DFT results

## alpha-Al2O3 (#167), nitrogen-nitrogen pair (N_O–N_O), charge -1, spin 1/2, about C1 symmetry, nucleus: Al with 5 O at 1.87 to 2.01 Å and 1 N at 1.98 Å, 1.98 Å from the atom with the most spin
r²SCAN on HSE06 geometries results
remark: the sign means little, as η is near 1
e²qQ/h of ²⁷Al: -3.65 MHz

## wurtzite AlN (#186), interstitial carbon (C_i), charge 0, spin 1, about Cs symmetry, nucleus: Al with 4 N at 1.87 to 1.90 Å, 4.59 Å from the atom with the most spin, mean of 2 alike
r²SCAN on HSE06 geometries results
remark: the ground state is unsure
e²qQ/h of ²⁷Al: 2.38 MHz
atomic spin population (Voronoi partitioning): 0.005 electrons